trigonal InGaAlAs3 (P3m1), (11-20) face, t_film = 4.1 Å
functional: DFT (PBEsol)
surface energy: 0.54 J/m²

Sc4ZrRu5 (P4/mmm), (110) surface, 9.0 Å film
functional: HISS
remark: doubtful: it includes the strain energy of another functional's geometry
surface energy: 2.30 J/m²